r²SCAN+D3(BJ) run on monoclinic Al3GaGe4Se4 (C2/m) finished: average electron effective mass = 0.24 m₀
r2SCAN run on rhombohedral TiRuO3 (R3c) finished: calculated Eg^dir = 0.636 eV
HSE06 run on BaSiO3 (P212121), at 6 GPa finished: calculated Eg^dir = 6.861 eV
PBEsol run on tetragonal UFeGa5 (P4/mmm) finished: cell volume per atom = 16.6 Å3/atom